Simulation summary

Within DFT-r2SCAN, AcPaPt2Ge2 (space group P-3m1, no. 164) is found to have a 5f orbital population per Pa atom (occupied states) of 1.7, an occupied Pa 5f band center relative to the Fermi level of -1.48 eV, a 5d orbital population per Pt atom (occupied states) of 8.8, an occupied Pt 5d band center relative to the Fermi level of -3.84 eV, a 4s orbital population per Ge atom (occupied states) of 1.3 and an occupied Ge 4s band center relative to the Fermi level of -9.03 eV.
Cs3RbTe2O8 (space group P-3m1, no. 164) was studied in DFT-r2SCAN, where its 5p orbital population per Te atom (occupied states) equals 1.4, its occupied Te 5p band centre relative to the VBM equals -3.31 eV, its 2p orbital population per O atom (occupied states) equals 5.0 and its occupied O 2p band centre relative to the VBM equals -1.05 eV.
MoCrNiRu (space group Pmmm) was studied in DFT-r2SCAN, where its 4d orbital population per Mo atom (occupied states) equals 5.2, its occupied Mo 4d band center relative to the Fermi level equals -3.08 eV, its 3d orbital population per Cr atom (occupied states) equals 5.0, its occupied Cr 3d band center relative to the Fermi level equals -2.16 eV, its 3d orbital population per Ni atom (occupied states) equals 8.7 and its occupied Ni 3d band center relative to the Fermi level equals -2.26 eV.
Within DFT-r2SCAN, LaCrO4Br (space group C2/m, no. 12) is found to have a 5d orbital population per La atom (occupied states) of 1.1, an occupied La 5d band centre relative to the VBM of -3.73 eV, a 4f orbital population per La atom (occupied states) of 0.2, an occupied La 4f band centre relative to the VBM of -2.82 eV, a 3d orbital population per Cr atom (occupied states) of 3.8 and an occupied Cr 3d band centre relative to the VBM of -5.39 eV.
Sr2BiSnS5 (space group Cmc21, no. 36) was studied in r2SCAN+rVV10, where its 3p orbital population per S atom (occupied states) equals 4.9 and its occupied S 3p band center relative to the Fermi level equals -3.88 eV.
Within DFT-r2SCAN, Sr2Cu3Zn2 (space group C2/m) is found to have a 3d orbital population per Cu atom (occupied states) of 9.8, an occupied Cu 3d band center relative to the Fermi level of -3.00 eV, a 3d orbital population per Zn atom (occupied states) of 10 and an occupied Zn 3d band center relative to the Fermi level of -7.50 eV.
Within DFT-r2SCAN, Ba8Zn2In3 (space group P2/m, no. 10) is found to have a 5p orbital population per In atom (occupied states) of 3.1 and an occupied In 5p band center relative to the Fermi level of -0.96 eV.
C18H17Cl2NO5 (space group P1, no. 1) was studied in r2SCAN+rVV10, where its 2p orbital population per N atom (occupied states) equals 1.8, its occupied N 2p band centre relative to the VBM equals -8.38 eV, its 3p orbital population per Cl atom (occupied states) equals 5.1 and its occupied Cl 3p band centre relative to the VBM equals -2.97 eV.
Within DFT-r2SCAN, WNi12In3 (space group P4/mmm) is found to have a 5d orbital population per W atom (occupied states) of 5.0, an occupied W 5d band center relative to the Fermi level of -4.04 eV, a 3d orbital population per Ni atom (occupied states) of 8.9, an occupied Ni 3d band center relative to the Fermi level of -1.95 eV, a 5s orbital population per In atom (occupied states) of 1.3 and an occupied In 5s band center relative to the Fermi level of -6.76 eV.
alpha-BaZn2As2 was studied in DFT-r2SCAN, where its 4p orbital population per As atom (occupied states) equals 4.8 and its occupied As 4p band centre relative to the VBM equals -2.74 eV.
Within DFT-r2SCAN, SrMg4Ga4 (space group P42/nmc, no. 137) is found to have a 4s orbital population per Ga atom (occupied states) of 1.5, an occupied Ga 4s band center relative to the Fermi level of -6.28 eV, a 4p orbital population per Ga atom (occupied states) of 3.1 and an occupied Ga 4p band center relative to the Fermi level of -2.28 eV.
CuCo4InSe8 (space group F-43m, no. 216) was studied in DFT-r2SCAN, where its 5p orbital population per In atom (occupied states) equals 1.6, its 4p orbital population per Se atom (occupied states) equals 4.5 and its occupied Se 4p band centre relative to the VBM equals -3.67 eV.